Computed values

- Al1 Ta2 (I4_1/amd, #141), V_Ta[0] defect (next to 4 Al and 8 Ta), 24-atom cell, Al-rich: PBEsol ΔE_f 2.49 eV